First-principles data

one-shot HSE06 on r²SCAN+rVV10 orbitals and geometries run on a free-standing (210) film of 8 cation layers cut from antipolar orthorhombic (Pbca) ZrO2, indexed on a 10.1 × 5.3 × 5.1 Å cell, bare (remark: not checked against measurements) finished: surface energy (mean of both faces) = 1.5 J/m², energy relative to the bulk monoclinic (P21/c) phase = 489.7 meV per cation, energy of the crystal that it was cut from relative to the bulk monoclinic (P21/c) phase = 54.5 meV per cation
LDA on r²SCAN+rVV10 geometries run on free-standing (111) slab of monoclinic (P21/c) HfO₂ with 5 cation layers, with 4 × (O replaced by NH) on each face per 49 Å² cell (remark: not checked against measurements) finished: surface energy (mean of both faces, relative to the crystal and free NH3 and H2O at 0 K) = 2.9 J/m², energy relative to the bulk monoclinic (P21/c) phase and free NH3 and H2O at 0 K = 890.3 meV per cation, energy change from the bare film (per O replaced by NH, taking up NH3 and giving off H2O, negative if favorable) = 0.979 eV